Simulation summary

Formula	Space group	System	Method	Result
(1 1 0) Ti4WMn5 surface	P4/mmm	d_slab = 8.3 Å	PBEsol	surface formation energy 2.95 J m-2
SiCN2	Pmn21	-	RPA@r2SCAN	enthalpy of formation 0.02 eV atom⁻¹